| crystal | symmetry | case | functional | result | measured |
|---|---|---|---|---|---|
| Na₂NiH₄ | I4/mmm, no. 139 | - | mBEEF | N(E) within ~0.4 eV of EF 0.150 states/eV per atom | - |
| SrBi₂O₆ | P3̄1m, no. 162 | substitutional niobium impurity at the bismuth site (Nb_Bi), Nb doping level: 16.7% | HSE06 hybrid DFT | calculated largest energy gap near the Fermi level 2.769 eV; calculated highest occupied to lowest unoccupied eigenvalue gap 2.769 eV | undoped SrBi2O6 (P-31m): optical gap = 2.0 eV (diffuse reflectance) |
| WTi₇Si₅Ge₃ | Pm, no. 6 | neutral vacant germanium site (Va_Ge) (next to 2 Ge, 2 Si, 7 Ti and 1 W), 32-site supercell | DFT (PBEsol) | avg. 1NN radial relaxation around the defect (+ outward, − inward) -0.066 Å; greatest distance moved by any host atom 0.380 Å | - |
| WMo3ReS10 | Cm | - | rVV10 | V/N 18 A^3/atom | - |
| Rh₅NiAl₄ | P4/mmm, no. 123 | (110) surface plane, 4.2 Å thick layer | r2SCAN meta-GGA | work function 4.8 eV | - |
| RuAl₈ | I4/mmm, no. 139 | - | PET-OMat-S (machine-learned potential) | V/N 16 A^3/atom | - |
| Fe₂BiSb₃F₁₆ | Cm, no. 8 | - | HSE06 hybrid DFT | magnetic moment per atom 0.4 μB per atom | - |
| Cu2Sn2AsP2Sb | C2 | - | DFT (PBEsol) | N(E) within ~0.4 eV of EF 0.401 states/eV per atom; energy relative to the composition-weighted average of Cu₂Sn₂P₃Sb and Cu₂Sn₂As₃Sb in their C2 forms -1.270 meV/atom | - |
| BiSb₃P₄S₄ | P1, no. 1 | - | HSE06+D3 | V/N 27 A^3/atom | - |
| ordered AlP₀.₂As₀.₈ | Imm2, no. 44 | - | DFT (PBEsol) | direction-averaged hole mass mh (harmonic mean) 0.410 m₀; shear modulus (VRH average) 40.66 GPa; Young's modulus E in the Hill approximation 103.3 GPa; Poisson's ratio (Hill) 0.271; HV (empirical estimate) 6.140 GPa; aggregate compressional wave velocity VP 6.121 km/s | - |
| Li₃PTe₂Se₂ | Pc, no. 7 | - | HSE06 hybrid DFT | calculated energy band gap 2.0 eV | - |
| MoVS3Se | P1 | Nb substituting for Mo (next to 4 S and 2 Se), 1 in 4 | r2SCAN+D3(BJ) | substitutional energy -0.7 eV | - |